B2GP-PLYP-D3(BJ)//ωB97X-D3(BJ) gives the gas-phase dissociative electron attachment e⁻ + Ru(allyl)(CO)3 → Ru(CO)3⁻ + allyl (remark: not checked against measurements) a thermochemical onset at 0 K of 0.68 eV.
CCSD(T)//ωB97X-D3(BJ) predicts that the gas-phase dissociative electron attachment e⁻ + BiMe → Bi + CH3⁻ (remark: not checked against measurements) has a thermochemical onset at 0 K of 1.60 eV.
ωB97M-V//ωB97X-D3(BJ) predicts that the gas-phase ion-pair formation e⁻ + Hdmpd → CH3CCHC(CH2)CH3⁺ (rearranged) + CH3⁻ + e⁻ (parent molecule: 2,4-dimethyl-1,3-pentadiene) (remark: not checked against measurements) has a thermochemical onset at 0 K of 9.83 eV.
B2GP-PLYP-D3(BJ)//ωB97X-D3(BJ) gives the gas-phase dissociative ionization e⁻ + InCl(NH3) → In(NH3) + Cl⁺ + 2 e⁻ (remark: not checked against measurements) a thermochemical onset at 0 K of 17.44 eV.
B2GP-PLYP-D3(BJ)//ωB97X-D3(BJ) gives the production of NH2⁻ plus SnCl by dissociative attachment of a free electron to vapor-phase SnCl(NH2) (remark: not checked against measurements) a thermochemical onset at 0 K of 2.61 eV.
r2SCAN-D4//ωB97X-D3(BJ) predicts that the reaction AuCl(N2)(g) + e⁻ → AuCl(g) + N2⁺(g) + 2e⁻ (remark: not checked against measurements) has a thermochemical onset at 0 K of 17.04 eV.
ωB97M-V//ωB97X-D3(BJ) gives the gas-phase ion-pair formation e⁻ + AlH(NEtMe2) → Al(NEtMe2)⁺ + H⁻ + e⁻ (remark: not checked against measurements) a thermochemical onset at 0 K of 6.81 eV.
CCSD(T)//ωB97X-D3(BJ) predicts that electron-impact ion-pair formation from gas-phase CoHCl giving CoCl⁺ and H⁻ (remark: not checked against measurements) has a thermochemical onset at 0 K of 10.68 eV.
B2GP-PLYP-D3(BJ)//ωB97X-D3(BJ) predicts that the gas-phase DEA reaction SnHBr2 + e⁻ → SnHBr + Br⁻ (remark: not checked against measurements) has a thermochemical onset at 0 K of -1.33 eV.
r2SCAN-D4//ωB97X-D3(BJ) predicts that the gas-phase dissociative electron attachment e⁻ + iPr-amd → (CH3)2CHNCNCH(CH3)2 + CH3⁻ (parent molecule: the neutral radical of the N,N'-diisopropylacetamidinato ligand) (remark: not checked against measurements) has a thermochemical onset at 0 K of 1.09 eV.
B2GP-PLYP-D3(BJ)//ωB97X-D3(BJ) gives electron-impact ion-pair formation from gas-phase SiHBr2I giving SiBr2I⁺ and H⁻ (remark: not checked against measurements) a thermochemical onset at 0 K of 10.46 eV.
ωB97M-V//ωB97X-D3(BJ) gives the gas-phase ion-pair formation e⁻ + cod → C8H11⁺ (SMILES [CH]1/C=C\CC/C=C\C1) + H⁻ + e⁻ (parent molecule: 1,5-cyclooctadiene) (remark: not checked against measurements) a thermochemical onset at 0 K of 9.59 eV.
r2SCAN-D4//ωB97X-D3(BJ) gives the gas-phase dissociative ionization e⁻ + AlCl(NMe2)2 → AlCl(NMe2)⁺ + NMe2 + 2 e⁻ (remark: not checked against measurements) a thermochemical onset at 0 K of 10.81 eV.
PBE0-D3(BJ)//ωB97X-D3(BJ) gives the gas-phase dissociative electron attachment e⁻ + SnMe3(NC4H8) → SnMe3 + NC4H8⁻ (ligand: pyrrolidino) (remark: not checked against measurements) a thermochemical onset at 0 K of 2.12 eV.
PBE0-D3(BJ)//ωB97X-D3(BJ) gives the gas-phase EI fragmentation pathway GeHF2 + e⁻ → GeF2 + H⁺ + 2e⁻ (remark: not checked against measurements) a thermochemical onset at 0 K of 14.67 eV.
ωB97M-V//ωB97X-D3(BJ) gives GaCl2⁻ formation through loss of neutral AsH3 in DEA to gaseous GaCl2(AsH3) (remark: not checked against measurements) a thermochemical onset at 0 K of -2.80 eV.